DFT results

| Compound | Space group | System | Theory | Mean relative phonon linewidth at 300 K (HSE06) [%] | off-diagonal fraction κOD/κL at 300 K from phonon Boltzmann transport at the HSE06 level [%] |
|---|---|---|---|---|---|
| copper(II) metasilicate | #62 | temperature: 300 | Boltzmann equation in the hybrid HSE06 | 1.1 | 3.47 |